We ran PBEsol on Sn$_{4}$SeTe$_{3}$ (P4/mmm) (lattice fixed to that of Ge$_{4}$SeTe$_{3}$) and found that its electronic density of states near the Fermi level (within about 0.2 eV) is 0.182 states/eV per atom. We ran PBE on Hf$_{2}$CN (P4/mmm) and found that its electronic density of states near the Fermi level (within about 0.2 eV) is 0.220 states/eV per atom and its mean Fermi velocity ⟨v$_{F}$⟩ is 9.014 10⁵ m/s. When dinickel boride (Ni$_{2}$B) (I4/mcm) is calculated with PBE, the electronic density of states near the Fermi level (within about 0.2 eV) is 0.636 states/eV per atom. We ran LDA on molybdenum monoarsenide (MoAs) (P6$_{3}$/mmc) and found that its electronic density of states near the Fermi level (within about 0.2 eV) is 0.467 states/eV per atom. When rocksalt niobium monocarbide (Fm$\bar{3}$m) is calculated with LDA (VWN), the electronic density of states near the Fermi level (within about 0.2 eV) is 0.372 states/eV per atom and the mean Fermi velocity ⟨v$_{F}$⟩ is 7.971 10⁵ m/s. We ran r²SCAN on Ag4In (P-6m2) (+1.2% biaxial strain in the (0001) plane) (remark: doubtful) and found that its electronic density of states near the Fermi level (within about 0.2 eV) is 0.240 states/eV per atom. We ran PBE+rVV10L on AgCu$_{2}$Sn (Pmn2$_{1}$) ((001)-plane biaxial strain: +1%, cell clamped out of plane) and found that its electronic density of states near the Fermi level (within about 0.2 eV) is 0.289 states/eV per atom. When MgSc$_{7}$ (P$\bar{6}$m2) ((0001) biaxial strain, ε = -2.4%) is calculated with LAK, the electronic density of states near the Fermi level (within about 0.2 eV) is 1.606 states/eV per atom. When Fe$_{3}$Co (Cmmm) is calculated with LDA (VWN), the electronic density of states near the Fermi level (within about 0.2 eV) is 1.239 states/eV per atom, the mean Fermi velocity ⟨v$_{F}$⟩ is 2.816 10⁵ m/s, the spin polarisation near the Fermi level is -5.01 % and the largest local spin magnetic moment μ$_{spin}$ is 2.221 μ_B. We ran PBEsol on Pd2Au3Cu2Si3 (P2/m) (+1.6% uniaxial strain along [010], other dimensions held) (remark: doubtful: the k-mesh, or the interpolation on it, may be too coarse) and found that its electronic density of states near the Fermi level (within about 0.2 eV) is 0.326 states/eV per atom. We ran r²SCAN on a sheet of CoO2 (remark: doubtful: the run may have ended in a false, metastable or unconverged electronic or spin state) and found that its electronic density of states near the Fermi level (within about 0.2 eV) is 0.661 states/eV per atom, its spin polarisation near the Fermi level is -99.97 % and its largest local spin magnetic moment μ$_{spin}$ is 0.732 μ_B. When silicon carbide (SiC) (P6$_{3}$/mmc) is calculated with PBEsol, the electronic density of states near the Fermi level (within about 0.2 eV) is 0.112 states/eV per atom.